DFT results

[DFT (r2SCAN)] K2ThMo3O12 (space group C2/c, no. 15): electron mass parallel to the c-axis = 2.4 m0, m_e* (⊥ bc) = 38 m0
[r2SCAN+rVV10] TeSe5 (space group C2, no. 5): electron effective mass at 11° from the normal to the ab plane = 0.13 m0, electron m* at 11° relative to the a axis = 0.25 m0, electron effective mass along b = 0.28 m0
[r2SCAN+rVV10] C19H14N2O4 (space group P-1, no. 2): electron effective mass m_e* (18° off the b-axis) = 1.2 m0, effective mass of electrons at an angle of 18° to the normal of the (100) plane = 2.8 m0, m_e* (8° from [001]) = 6.5 m0
[r2SCAN+rVV10] NaLiYCl5 (space group C2/c, no. 15): m_e* (7° from [001]) = 0.82 m0, effective mass of electrons at an angle of 7° to the normal of the (100) plane = 3.6 m0
[r2SCAN+U] Na2CoGaO4 (space group R-3m, no. 166): effective mass of electrons in the (001) plane = 1.5 m0
[DFT (r2SCAN)] Na2Sr(CO3)2 (space group R-3, no. 148): effective mass of electrons in the (001) plane = 0.64 m0, electron mass parallel to the c-axis = 0.61 m0
[r2SCAN+U+rVV10] Cs2TiI5 (space group I4mm, no. 107): effective mass of electrons in the (001) plane = 16 m0
[r2SCAN+rVV10] KNaReCl6 (space group P-31c, no. 163): effective mass of electrons in the (001) plane = 13 m0, electron mass parallel to the c-axis = 28 m0
[r2SCAN+U] LaYMo2O8 (space group I-4, no. 82): effective mass of electrons in the (001) plane = 6.3 m0, electron mass parallel to the c-axis = 9.3 m0
[DFT (r2SCAN)] TlMgGaF6 (space group Imma): electron effective mass along b = 1.7 m0, electron effective mass m_e* along the a direction = 2.4 m0, electron mass parallel to the c-axis = 3.1 m0
[r2SCAN+rVV10] C14H12InN5O8 (space group Aea2, no. 41): electron effective mass m_e* along the a direction = 19 m0, electron mass parallel to the c-axis = 29 m0
[DFT (r2SCAN)] BaPd2S4 (space group P21/m, no. 11): effective mass of electrons at an angle of 10° to the normal of the (100) plane = 0.47 m0, m_e* (10° from [001]) = 1.4 m0, electron effective mass along b = 1.4 m0
[r2SCAN+U] BiMnO4 (space group I41/a, no. 88): effective mass of electrons in the (001) plane = 1.9 m0, electron mass parallel to the c-axis = 7.8 m0
[DFT (r2SCAN)] La(CO3)F (space group P-62m, no. 189): effective mass of electrons in the (001) plane = 22 m0, electron mass parallel to the c-axis = 32 m0
[r2SCAN+rVV10] NH4K5Zn4Sn5S17 (space group I-4m2, no. 119): effective mass of electrons in the (001) plane = 0.36 m0, electron mass parallel to the c-axis = 0.38 m0
[r2SCAN+rVV10] K4CdAsP (space group R3m): effective mass of electrons in the (001) plane = 0.31 m0, electron mass parallel to the c-axis = 0.24 m0
[DFT (r2SCAN)] CdAl4P4Se (space group R3m, no. 160): effective mass of electrons in the (001) plane = 0.33 m0, electron mass parallel to the c-axis = 0.52 m0
[r2SCAN+U] orthorhombic TmCrO3: electron effective mass m_e* along the a direction = 1.3 m0, electron mass parallel to the c-axis = 1.4 m0, electron effective mass along b = 1.5 m0
[r2SCAN+rVV10] Ba3InSb3 (space group Cmce, no. 64): electron mass parallel to the c-axis = 0.42 m0, electron effective mass m_e* along the a direction = 0.55 m0, electron effective mass along b = 0.56 m0
[r2SCAN+U] KMn3FeO8 (space group Cm, no. 8): electron effective mass along b = 2.5 m0, electron effective mass m_e* along the a direction = 4.7 m0
[r2SCAN+rVV10] Cs2NaVS4 (space group P21/m, no. 11): electron effective mass along b = 2.8 m0, effective mass of electrons at an angle of 24° to the normal of the (100) plane = 2.9 m0, effective electron mass at 11° to the [10−1] direction = 7.0 m0
[r2SCAN+U] Ca2CoSbO6 (space group P21/m, no. 11): electron effective mass along b = 5.6 m0
[r2SCAN+U+rVV10] KPb2TiBr8 (space group P-1, no. 2): electron m* at 15° relative to the a axis = 2.8 m0, effective electron mass at 10° to the [011] direction = 4.4 m0, effective electron mass at 15° to the [11−1] direction = 14 m0
[DFT (r2SCAN)] NaLiAs2S4 (space group P1): electron effective mass m_e* (2° off the b-axis) = 0.22 m0, electron effective mass m_e* along the a direction = 0.80 m0, electron effective mass at 2° from the normal to the ab plane = 10 m0
[r2SCAN+U] NiSb2O6 (space group P42/mnm): effective mass of electrons in the (001) plane = 0.30 m0, electron mass parallel to the c-axis = 0.26 m0
[r2SCAN+rVV10] K2SeCl8 (space group C2/m): effective mass of electrons at an angle of 12° to the normal of the (100) plane = 0.25 m0, electron effective mass along b = 16 m0, m_e* (12° from [001]) = 19 m0
[r2SCAN+rVV10] Ca4Mg[B4O6(OH)6](CO3)2 (space group C2/m): electron effective mass along b = 1.3 m0, m_e* (2° from [001]) = 1.3 m0, effective mass of electrons at an angle of 2° to the normal of the (100) plane = 8.3 m0
[DFT (r2SCAN)] Li2CuPdCl6 (space group P1, no. 1): m_e* (22° from [001]) = 3.9 m0, effective electron mass at 17° to the [1−10] direction = 4.2 m0, effective electron mass at 25° to the [11−1] direction = 11 m0
[r2SCAN+U] RaCrF4 (space group I4/mcm, no. 140): effective mass of electrons in the (001) plane = 0.67 m0, electron mass parallel to the c-axis = 0.59 m0
[r2SCAN+rVV10] K2NpSnS4 (space group P2/m): electron effective mass along b = 3.0 m0, electron effective mass m_e* along the a direction = 13 m0
[r2SCAN+rVV10] Ca8As5Cl (space group I-4): effective mass of electrons in the (001) plane = 2.1 m0, electron mass parallel to the c-axis = 0.31 m0
[r2SCAN+rVV10] CsCrP2OS6 (space group C2, no. 5): electron effective mass along b = 4.2 m0, electron m* at 2° relative to the a axis = 5.8 m0, electron effective mass at 2° from the normal to the ab plane = 41 m0